Calculated properties

formula  space group  functional  theoretical band gap E_g [eV]
Ga4GeSb2Te  I-42m  DD-RSH-CAM with spin-orbit coupling  0.68